DFT results

formula, space group, case, method, density of states within about 0.4 eV of the Fermi level [states/eV per atom]
Ge2Se3, Pnma, on the lattice of Ge2S3, r2SCAN+rVV10, 0.158